First-principles data

compound  symmetry  system  method  remark  mean atomic volume [Å³/atom]
Al2CO  I-42d  +1% uniaxial strain along [100]  DFT-r2SCAN  -  11
Ta3NbV2C6  P3m1  -  HISS  -  10
Cd3Mg2Te5  R3m, rhombohedral  -  PET-MAD-S 1.6+D3(BJ) (machine-learned potential)  -  34
RbTlCuAuI4  C2  -0.5% uniaxial strain along [100]  DFT-HSE06  -  43
MgHg3Se3Te  P3m1, trigonal  -  DFT-HSE06  -  30
Cd2HgSeTe2  Cm, monoclinic  -  DFT (LDA)  -  31
Pt2SiGe2  Cm  -  DFT-HSE06  -  18
Ti3WRu2  P4/mmm, tetragonal  -  vdW-DF3-opt2  -  15
Ga5In3Sb8  P3m1, trigonal  -  DFT-PBEsol  -  31
CaPd2AsP3  Imm2, orthorhombic  +1.2% biaxial strain in the (001) plane  DFT-PBEsol  -  20
Zn5SSe4  R3m  +2.4% biaxial strain in the (11-20) plane  MACE-MPA-0+D3(BJ) (machine-learned potential)  -  23
In3SbTe2  Immm  at 0.5 GPa  DFT-PBEsol  -  28
Ag2HfSe3  Imm2, orthorhombic  -  rev-vdW-DF2  -  28
NiTa  P4/nmm, tetragonal  -  DFT-HSE06  -  14
CuInI4  I-4  -  N12  doubtful: it relaxed to a cell whose proportions differ from the given one's by over 8%  46
HgZnSe2  Pmc21, orthorhombic  -  Stillinger-Weber (force field)  -  25